Simulation summary

ScPb2NbO6 (Pmm2)
functional: PBEsol
remark: doubtful
electron effective mass: 0.90 m0

KSbS2 (C2/c), sheared by +2.25% between the [001] and [010] axes
functional: PBE
electron effective mass: 0.49 m0

La3NbO7 (Cmcm), -1.5% [100] uniaxial strain
functional: PBE
remark: doubtful
electron effective mass: 1.34 m0

Cd3ZnSe4 (P21), +1.5% [001] uniaxial strain
functional: r²SCAN
electron effective mass: 0.10 m0

NaMgBO3 (C2/c)
functional: LAK
electron effective mass: 0.47 m0

NaCrO2 (C2/m), -1.5% [001] uniaxial strain
functional: r²SCAN
remark: doubtful
electron effective mass: 1.19 m0

matlockite-type BiOI
functional: LDA
electron effective mass: 0.25 m0

Sc3In2Al3N8 (Cm), +2.25% (010) biaxial strain, out-of-plane dimension fixed
functional: SCAN
electron effective mass: 1.34 m0

InGa2AlAs4 (Cm)
functional: PBE
electron effective mass: 0.05 m0

BaAl2ZrO6 (R32)
functional: SCAN
electron effective mass: 1.59 m0

SnMgO2 (Pm), at 16 GPa
functional: PBE+D3(BJ)
electron effective mass: 0.45 m0

Sc2GaN3 (I4/mmm)
functional: PBEsol
electron effective mass: 0.23 m0

Zn3S2Se (P3m1), under biaxial strain of +1.5% in the (0001) plane
functional: r²SCAN
electron effective mass: 0.17 m0

SbSeI (Pnma), +0.5% uniaxial strain along [100]
functional: PBE+D3(BJ)
electron effective mass: 0.26 m0

WMo3S6Te2 (Imm2)
functional: r2SCAN+D3(BJ)
electron effective mass: 0.51 m0

LuGa2AlO6 (R3)
functional: PBEsol
electron effective mass: 0.31 m0

InAlSb2 (P3m1), -0.5% biaxial strain in the (0001) plane
functional: PBEsol
electron effective mass: 0.04 m0

ZrSn3S8 (R-3m)
functional: PBE
electron effective mass: 0.48 m0

Mg4TiN4 (P-43m)
functional: PBEsol
electron effective mass: 2.60 m0

SnGeSiO6 (P2)
functional: r²SCAN
electron effective mass: 0.50 m0

BaPbZr2O6 (Pmm2), under biaxial strain of +3% in the (001) plane
functional: LDA
remark: doubtful
electron effective mass: 0.72 m0

orthorhombic MgGeN2 (Pna21), -2.25% biaxial strain in the (001) plane, other dimensions held
functional: PBEsol+D3
electron effective mass: 0.25 m0

Ta2O5 (Cmmm), +3% uniaxial strain along [100]
functional: PBEsol
remark: doubtful
electron effective mass: 0.39 m0

ZrSSe, two-dimensional structure, biaxial in-plane strain ε = +1.5%
functional: optB88-vdW
electron effective mass: 0.49 m0